Calculated properties

At the GGA-PBEsol level, Pt4Ge3Si3 (Pm) (+2.25% shear strain between [100] and [001]) shows an average DOS within approximately ±0.4 eV of the Fermi level of 0.250 states/eV per atom, an energy difference ΔE with respect to the unstrained lattice of 2.599 meV/atom and a σ_shear of 2.218 GPa. According to GGA-PBEsol, Hf2Ti6CN3 (C2/m) (-4.5% uniaxial strain along [100]) has an average DOS within approximately ±0.4 eV of the Fermi level of 0.555 states/eV per atom, an energy difference ΔE with respect to the unstrained lattice of 19.14 meV/atom and an applied uniaxial stress (σ > 0 for tension) of -10.38 GPa. According to r²SCAN, AuCuSn₂ (P3m1) (-1% uniaxial strain along [0001]) has an average DOS within approximately ±0.4 eV of the Fermi level of 0.314 states/eV per atom and an applied uniaxial stress (σ > 0 for tension) of -1.550 GPa. At the r²SCAN level, Ta7Fe6 (R-3m) (+1.6% biaxial strain in the (0001) plane) shows an average DOS within approximately ±0.4 eV of the Fermi level of 0.855 states/eV per atom, a spin polarization near the Fermi level of 4.44 % and a largest on-site spin moment of 1.990 μB. At the GGA-PBE level, HfNbZrTiO8 (I-4) (+1.2% biaxial strain in the (001) plane) (remark: doubtful) shows an average DOS within approximately ±0.4 eV of the Fermi level of 0.343 states/eV per atom, a spin polarization near the Fermi level of 30.16 % and an energy difference ΔE with respect to the unstrained lattice of 4.166 meV/atom. At the LDA level, MnFeGe2 (P6/mmm) (+1% biaxial strain in the (0001) plane) shows an average DOS within approximately ±0.4 eV of the Fermi level of 0.942 states/eV per atom, a spin polarization near the Fermi level of -15.15 %, a largest on-site spin moment of 1.437 μB, an energy difference ΔE with respect to the unstrained lattice of 3.385 meV/atom and a mean in-plane stress (negative in compression) of 3.770 GPa. According to WC, CoRh (P3m1) (P3m1 order with 12% unlike pairs) has an average DOS within approximately ±0.4 eV of the Fermi level of 1.271 states/eV per atom, a spin polarization near the Fermi level of -21.30 % and a largest on-site spin moment of 1.741 μB. At the GGA-PBEsol level, N₃Nb₂Ta (C2/m) shows an average DOS within approximately ±0.4 eV of the Fermi level of 0.412 states/eV per atom. At the r2SCAN+D3(BJ) level, Sn2Te3S (Cm) (+3% biaxial strain in the (010) plane, other dimensions held) shows an average DOS within approximately ±0.4 eV of the Fermi level of 0.325 states/eV per atom, an energy difference ΔE with respect to the unstrained lattice of 10.11 meV/atom and a mean in-plane stress (negative in compression) of 1.681 GPa. At the WC level, WMoSi4 (Cmme) (+2% biaxial strain in the (010) plane, other dimensions held) shows an average DOS within approximately ±0.4 eV of the Fermi level of 0.125 states/eV per atom. At the optB86b-vdW level, Ti3TaCo12 (R-3m) (-1.2% biaxial strain in the (0001) plane) shows an average DOS within approximately ±0.4 eV of the Fermi level of 1.155 states/eV per atom. At the MS2 level, Zr4Al3C6 (P63/mmc) shows an average DOS within approximately ±0.4 eV of the Fermi level of 0.088 states/eV per atom. According to r²SCAN, Al₉Ti₂W (P4/mmm) has an average DOS within approximately ±0.4 eV of the Fermi level of 0.557 states/eV per atom. At the GGA-PBE level, AgO₄V₂ (I4₁/amd) (no spin) (remark: doubtful) shows an average DOS within approximately ±0.4 eV of the Fermi level of 1.024 states/eV per atom. According to r2SCAN+rVV10, MoReS₈W₂ (Pmm2) (on the lattice of W2MoReSe8) has an average DOS within approximately ±0.4 eV of the Fermi level of 0.229 states/eV per atom. At the GGA-PBE level, Cr3O (P-31c) shows an average DOS within approximately ±0.4 eV of the Fermi level of 1.128 states/eV per atom.